Computed values

formula & symmetry & method & result \\
\hline
K$_{2}$NaAgSe$_{2}$ & Ibam & r2SCAN+rVV10 & closest Ag–Se contact distance 2.81 angstrom; closest Na–Se contact distance 2.86 angstrom; closest K–Se contact distance 3.29 angstrom \\
Hf3NiPt2Zn3 & P-62m & r2SCAN & closest Ni–Zn contact distance 2.46 angstrom; closest Pt–Zn contact distance 2.69 angstrom; closest Hf–Pt contact distance 2.77 angstrom \\
LaRhPdP$_{2}$ & P4/nmm & r2SCAN & closest Rh–P contact distance 2.36 angstrom; closest Pd–P contact distance 2.54 angstrom; closest La–P contact distance 3.17 angstrom \\
Hf$_{2}$Cu$_{2}$Sn & P4/mbm & r2SCAN & minimum Cu–Cu interatomic distance 2.38 angstrom; closest Cu–Sn contact distance 2.62 angstrom; closest Hf–Cu contact distance 2.79 angstrom \\
Sc$_{2}$Fe$_{2}$C$_{3}$ & C2/m & r2SCAN & closest Fe–C contact distance 1.87 angstrom; closest Sc–C contact distance 2.25 angstrom \\
Gd$_{5}$Sb$_{3}$ & P6$_{3}$/mcm & r2SCAN+rVV10 & closest Gd–Sb contact distance 3.08 angstrom; minimum Gd–Gd interatomic distance 3.17 angstrom \\
ScAuZnAl & F$\bar{4}$3m & r2SCAN & closest Au–Al contact distance 2.80 angstrom; closest Sc–Au contact distance 2.80 angstrom; closest Sc–Zn contact distance 2.80 angstrom \\
CePtGe$_{2}$ & Immm & r2SCAN & minimum Ge–Ge interatomic distance 2.44 angstrom; closest Pt–Ge contact distance 2.51 angstrom; closest Ce–Ge contact distance 3.06 angstrom \\
potassium bismuth uranium telluride (K₃Bi₃UTe₈) & R3̄m, no. 166 & r2SCAN+rVV10 & closest U–Te contact distance 3.09 angstrom; closest Bi–Te contact distance 3.14 angstrom; closest K–Te contact distance 3.50 angstrom \\
Pb$_{5}$Zr$_{3}$Ti$_{2}$O$_{15}$ & R3m & r2SCAN & closest Ti–O contact distance 1.87 angstrom; closest Zr–O contact distance 2.00 angstrom; closest Pb–O contact distance 2.40 angstrom \\
La$_{2}$Ni$_{5}$Pt$_{5}$ & Pmmm & r2SCAN & minimum Ni–Ni interatomic distance 2.43 angstrom; closest Ni–Pt contact distance 2.53 angstrom; closest La–Ni contact distance 2.98 angstrom \\
Rh$_{4}$InSb$_{3}$ & Pm & r2SCAN & closest Rh–Sb contact distance 2.59 angstrom; closest Rh–In contact distance 2.67 angstrom \\
RbSc$_{2}$InS$_{4}$ & P$\bar{6}$m2 & r2SCAN & closest Sc–S contact distance 2.61 angstrom; closest In–S contact distance 3.16 angstrom; closest Rb–S contact distance 3.26 angstrom \\
Ca$_{5}$Ag & C2/m & r2SCAN & closest Ca–Ag contact distance 3.08 angstrom; minimum Ca–Ca interatomic distance 3.67 angstrom \\
ZrTiSb & I4/mmm & r2SCAN & minimum Ti–Ti interatomic distance 2.83 angstrom; closest Ti–Sb contact distance 2.85 angstrom; closest Zr–Sb contact distance 2.92 angstrom \\
C16H19NO2 & P21 & r2SCAN+rVV10 & closest C–H contact distance 1.08 angstrom; closest C–O contact distance 1.22 angstrom; minimum C–C interatomic distance 1.34 angstrom; closest C–N contact distance 1.46 angstrom \\
MoCo5Ga4 & P4/mmm & r2SCAN & closest Co–Ga contact distance 2.47 angstrom; closest Mo–Co contact distance 2.61 angstrom \\
Cs2BaIn2I6 & C2/m & r2SCAN+rVV10 & closest In–I contact distance 3.08 angstrom; closest Ba–I contact distance 3.39 angstrom; closest Cs–I contact distance 3.83 angstrom \\
CsZnCrSe$_{3}$ & P2$_{1}$/m & r2SCAN+rVV10 & closest Zn–Se contact distance 2.38 angstrom; closest Cr–Se contact distance 2.49 angstrom; closest Cs–Se contact distance 3.53 angstrom \\
Sr2CeInS5 & Cmc21 & r2SCAN+rVV10 & closest In–S contact distance 2.41 angstrom; closest Ce–S contact distance 2.79 angstrom; closest Sr–S contact distance 3.04 angstrom \\
BaRuInGa$_{2}$ & P4/mmm & r2SCAN & closest Ru–Ga contact distance 2.43 angstrom; closest Ru–In contact distance 2.57 angstrom; closest Ba–In contact distance 3.44 angstrom \\
Ba$_{2}$LaTeO$_{6}$ & C2/m & r2SCAN & closest Te–O contact distance 2.07 angstrom; closest La–O contact distance 2.37 angstrom; closest Ba–O contact distance 2.71 angstrom \\
Yb$_{2}$CoIr$_{3}$ & R$\bar{3}$m & r2SCAN & closest Co–Ir contact distance 2.57 angstrom; closest Yb–Ir contact distance 2.99 angstrom \\
CaRuGe$_{2}$ & P2$_{1}$/m & r2SCAN & closest Ru–Ge contact distance 2.40 angstrom; closest Ca–Ge contact distance 3.12 angstrom \\